{"compound": "Cr3TiS6", "space_group": "P-31c", "method": "r²SCAN", "density [g/cm³]": 3.67, "energy above competing phases [meV/atom]": 8, "cohesive energy [eV/atom]": 4.47}
{"compound": "Ba2Ta5O9", "space_group": "P4/mmm", "method": "r²SCAN", "density [g/cm³]": 10.35, "energy above competing phases [meV/atom]": 15, "cohesive energy [eV/atom]": 7.17, "states at Fermi level [per eV per atom]": 0.13}
{"compound": "NiIrSn3", "space_group": "Pnma", "method": "r²SCAN", "energy of formation [eV/atom]": -0.2}
{"compound": "Sr2La5Th5O18I3", "space_group": "Cmcm", "method": "HSE", "calculated least direct gap [eV]": 4.03}
{"compound": "KLiGe2O5(001) surface", "space_group": "P2_1/c", "method": "r²SCAN", "ionization energy [eV]": 5.2}
{"compound": "TiBe3", "space_group": "P63/mmc", "method": "r²SCAN", "energy of formation [eV/atom]": -0.1}
{"compound": "Ca2Y2HfSi3O13", "space_group": "P2_1/m", "method": "r²SCAN", "volume [Å³/atom]": 12}
{"compound": "BeWN2", "space_group": "P6_3mc", "method": "HSE", "calculated band gap [eV]": 1.9}
{"compound": "TbYAs2(001) surface", "space_group": "P4/mmm", "method": "r2SCAN+rVV10", "surface energy [J/m2]": 0.9}
{"compound": "SrCd2As2", "space_group": "P-3m1", "method": "G0W0 with spin-orbit coupling", "calculated band gap [eV]": 0.9}
{"compound": "magnesium phosphate(210) surface", "space_group": "P2_1/c", "method": "r²SCAN", "surface energy [J/m2]": 0.8}
{"compound": "cadmium peroxide(101) surface", "space_group": "Pnnm", "method": "HSE06, as a correction to r2SCAN+rVV10", "ionisation energy by HSE06 [eV]": 5.67, "electron affinity by HSE06 at the most stable face [eV]": 2.97}
{"compound": "Ag2UW2O10(013) surface", "space_group": "Pnma", "method": "r²SCAN", "surface energy [J/m2]": 0.5}
{"compound": "Li4CaW3O12", "space_group": "P2/c", "method": "GGA-PBEsol", "shear modulus [GPa]": 42, "Young's modulus [GPa]": 106}
{"compound": "Ba4SbI5(100) surface", "space_group": "C2/m", "method": "r²SCAN", "surface energy [J/m2]": 0.1}
{"compound": "Li2SrBr4", "space_group": "Cmc21", "system": "(021) surface", "method": "r²SCAN", "surface energy [J/m2]": 0.2}
{"compound": "Ho2Mn2O7", "space_group": "P2_1", "method": "r2SCAN+U", "density [g/cm³]": 7.66, "energy above competing phases [meV/atom]": 55}
{"compound": "Pd3Cu2Au4Sn(010) surface", "space_group": "Cmmm", "system": "sites: 1", "method": "RPA, on RPBE's structures", "adsorption energy of OH in the RPA [eV]": 1.03}
{"compound": "CdAl2GeAs4", "space_group": "I-42m", "method": "r2SCAN+rVV10", "static permittivity that screens a point charge": 12.3}
{"compound": "gallium(III) telluride", "space_group": "P4_2/mnm", "method": "r2SCAN with spin-orbit coupling", "spin splitting at the valence edge in r2SCAN [meV]": 0.000, "linear coefficient of the valence edge's spin splitting in r2SCAN [eV Å]": 0.00, "share of Rashba's pattern in the valence edge's spins in r2SCAN [%]": 0.00, "spin splitting at the conduction edge in r2SCAN [meV]": 0.000, "linear coefficient of the conduction edge's spin splitting in r2SCAN [eV Å]": 0.00}
{"compound": "Ba3SrAl8", "space_group": "R3m", "method": "r²SCAN", "volume [Å³/atom]": 25}
{"compound": "SrLaCuTiO6", "space_group": "Pmma", "system": "neutral O vacancy, O-rich", "method": "r2SCAN+U", "defect formation energy [eV]": 0.6}
{"compound": "Mn23B2C4", "space_group": "Imm2", "method": "r²SCAN", "density [g/cm³]": 7.09, "energy above competing phases [meV/atom]": 78, "cohesive energy [eV/atom]": 4.08, "states at Fermi level [per eV per atom]": 0.60}
{"compound": "Fe6Al2C", "space_group": "Fm-3m", "system": "(110) surface", "method": "r²SCAN", "surface energy [J/m2]": 2.2}